Computed values

According to vdW-DF2, monoclinic SnCSi6 (Pm) has a calculated band-gap energy of 0.00 eV.
At the DFT (LDA) level, the (0001) C40 VSi2 surface (P6_422) (8.5 Å thick layer) shows a near-Fermi-level density of states (DOS, window half-width ≈ 0.2 eV) of 0.876 states/eV per atom, a spin polarisation in the vicinity of the Fermi level of -0.71 % and a largest on-site spin moment of 0.621 μB.